Formula	Space group	Functional	Hole density of states mass [m_e]	Effective density of valence states at 300 K [per cm³]	Distance to the next valence band [eV]
YbSnBr4	P2/m	r²SCAN+rVV10	37	5.7e+21	0.00
C6H6IKO4S	P21/c	r²SCAN+rVV10	8.4	6.1e+20	0.00
CdGaCl4	P-1	r²SCAN+rVV10	8.7	6.4e+20	1.55
SrSb2O4	C2/m	r²SCAN+rVV10	2.6	1.1e+20	0.11